Computed values

Formula	Symmetry	System	Theory	Remark	Result	experimental value
Ga3 Mg1	Pm-3m	-	MACE-MPA-0 (machine-learned potential)	-	longitudinal speed of sound in a polycrystal 3.427 km/s; transverse speed of sound in a polycrystal 1.440 km/s; elastic Debye temperature 182.6 K	-
Al10 Ta1 Ti2 W3	P4mm	-	rSCAN	doubtful: it includes the strain energy of another functional's geometry	energy of formation -0.22 eV per atom	-
Ni1 Si2 Zr1	Pmc21	+1.5% equibiaxial strain in (100)	MACE-MPA-0 (machine-learned potential)	-	energy relative to the unstrained cell 5.631 meV/atom; mean in-plane stress, positive in tension 3.994 GPa	-
Cd1 Cl4 Mg1	-	2D sheet, uniaxially strained in-plane by -1%, normal to a shortest lattice vector	GGA-PBEsol	-	electron affinity 3.57 eV	-
Ge2 Sr1 Zn2	I4/mmm	under 0.5 GPa	LDA	-	density of states within about 0.2 eV of the Fermi level 0.234 states/eV per atom	-
NiAuSn8	C222	-1% biaxial strain in the (001) plane	SevenNet-l3i5 (machine-learned potential)	-	volume 24.6 Å³ per atom	-
Al8 S1 Se3 Te4	P3m1	(0001) in-plane biaxial strain of -3.6%, no out-of-plane cell relaxation	PBE+D3(BJ)	-	hole mass (harmonic mean over directions) 0.315 m_e; energy relative to the unstrained cell 25.54 meV/atom; mean in-plane stress, positive in tension -4.402 GPa	-
Cd3SSeTe	P3m1	-	GGA-PBEsol	doubtful	shear modulus (Hill average) 12.48 GPa; Young's modulus (Hill average) 34.53 GPa; elastic constant C11 68.33 GPa; elastic constant C12 43.97 GPa; elastic constant C13 35.28 GPa; elastic constant C33 81.07 GPa	-
TaCr4CN4	P3m1	-	revPBE	-	density of states within about 0.2 eV of the Fermi level 0.590 states/eV per atom	-
Al1 O3 Sc1	R3	-0.5% equibiaxial strain in (0001)	GGA-PBEsol	-	lattice constant a 5.028 Å; lattice constant c 27.23 Å; density 4.009 g/cm³; mean distance to the nearest neighbour 1.928 Å; shortest distance from Sc to its first shell of neighbours 1.987 Å; longest distance from Sc to its first shell of neighbours 2.202 Å	unstrained Al1 O3 Sc1 (perovskite, Pnma): density = 4.28 g/cm³
In4GaAlAs6	Cm	at 4 GPa	r²SCAN	-	lattice constant a 18.07 Å; lattice constant b 4.133 Å; lattice constant c 8.265 Å; density 5.557 g/cm³; mean distance to the nearest neighbour 2.509 Å; shortest distance from In to its first shell of neighbours 2.575 Å	-
O5 Ta1 W1	Amm2	-	PET-OMat-S (machine-learned potential)	without LO-TO splitting	top optical phonon 853 cm⁻¹	-